Ba$_4$O$_6$Zr [R$\bar{3}$c] was studied in HSE06, where its calculated band gap equals 4.58 eV. Within r2SCAN, Sr2RhGa2 [C2/m] is found to have a states at the Fermi level of 0.54 per eV per atom. CsFe2S3 [Cmcm] was studied in r2SCAN+rVV10, where its largest spin moment within a sphere equals 3.08 μB and its best other order less best altermagnet equals -1.2 meV per magnetic atom. Within r2SCAN, Cr$_2$Ir$_5$V [Immm] is found to have a unscreened plasma energy of free electrons of 5.59 eV, a least unscreened plasma energy over polarisations of 5.28 eV, a sunlight absorbed by an opaque piece of 33 %, a daylight through a 10 nm film of 9 %, a width of hyperbolic range of 0.00 eV and a mean interband ε2 from 800 to 2500 nm of 52.